Computed values

We ran r2SCAN+rVV10 on a ferroelectric o-phase (Pca21) HfO2 (001) layer between two grounded Mo (110) contacts (8 cation planes thick, bcc Mo strained to fit the film, abrupt single-domain model, polarization counted from cubic fluorite, with 1/2 O removed and 1/2 N added for each outermost cation at its top interface, polarized toward the top interface, at the interface that the polarization points away from) (remark: not checked against measurements) and found that its surface density of contacts between the film's O and the electrode's Mo is 19.1 per nm², its length of the shortest contact between oxygen in the film and molybdenum in the electrode is 2.07 Å, its mean contact distance between the film's oxygen and the electrode's molybdenum atoms is 2.19 Å, its surface density of contacts between the film's Hf and the electrode's Mo is 28.0 per nm², its length of the shortest contact between hafnium in the film and molybdenum in the electrode is 2.91 Å and its mean contact distance between the film's hafnium and the electrode's molybdenum atoms is 3.42 Å.